First-principles data

pair of neutral Si atoms in vacuum, lowest electronic state found, relative to the separate atoms
functional: scalar-relativistic ωB97M-V
remark: not checked against measurements
E_int at R = 1.5 Å: 4.556 eV
E_int at R = 1.6 Å: 1.693 eV
E_int at R = 1.8 Å: -1.478 eV
E_int at R = 2 Å: -2.861 eV